Computed values

Task: estimate the GGA-PBEsol result for GaZnBa (space group P63/mmc, no. 194).
Answer: V/N 27.5 Å^3/atom

Task: estimate the GGA-PBEsol result for Al2Rh2Ca (space group P4/nmm, no. 129).
Answer: V/N 17.8 Å^3/atom

Q: What does SevenNet-l3i5 (machine-learned potential) give for Mg4Ba4AsP3O2 (space group Amm2, no. 38)?
A: The V/N is 23.5 Å^3/atom.

Task: estimate the GGA-PBEsol result for Ag5F4Br (space group I4/m, no. 87).
Answer: V/N 15.7 Å^3/atom

Q: What does PET-MAD-S 1.6+D3(BJ) (machine-learned potential) give for SnInCuTe4 (space group I-4, no. 82)?
A: The V/N is 32.2 Å^3/atom.

Task: estimate the OFR2 result for PbCaBa (space group P4/nmm, no. 129).
Answer: V/N 38.3 Å^3/atom

Q: What does GGA-PBEsol give for Lu3Se2S2 (space group P-1)?
A: The V/N is 22.7 Å^3/atom.

Q: What does rVV10 give for RhCu2I6 (space group R-3, no. 148)?
A: The V/N is 30.0 Å^3/atom.